Formula	Space group	System	Method	Formation energy per atom [eV/atom]	experiment
tetragonal PrNd3	I4/mmm	-	r²SCAN	0.01	-
monoclinic As2TeS2	C2/c	-	optB86b-vdW	-0.01	-
monoclinic LaAu3O6	P21/c	-	r²SCAN	-1.18	-
rhombohedral In7P5S3	R3m	-	r²SCAN+rVV10	-0.45	-
zinc-blende HgO	-	-	r²SCAN+rVV10	-0.25	HgO (red, orthorhombic, Pnma): formation enthalpy -91 kJ/mol
Cr5Si3	I4/mcm	no spin	r²SCAN	-0.13	Cr5Si3 (I4/mcm): formation enthalpy -50.5 kcal/mol (298 K)
Fe2O3	C2/m	-	r²SCAN+U	-1.54	Fe2O3 (hematite, R-3c): formation enthalpy -1.704 eV/atom (298 K)
triclinic RaRhCuH6	P1	-	r²SCAN	-0.32	-
Ag3PtSbTe4	P21/c	-	r²SCAN+rVV10	-0.17	-
orthorhombic W4MnSi2	Ima2	-	r²SCAN	-0.06	-
In4WO5	P-3m1	-	r²SCAN	-1.28	-
Sr8Ti5Re3O24	P-1	-	r²SCAN+U	-3.07	-
ScIrSbTe5	P4/nmm	-	r²SCAN+rVV10	-0.32	-
tetragonal Fe9Sn	P4/mmm	-	r²SCAN	0.09	-
hexagonal Mg2Pd2InSb3	P63mc	-	r²SCAN+rVV10	-0.51	-
tetragonal Sr2NbO4	I4/mmm	-	r²SCAN	-3.04	-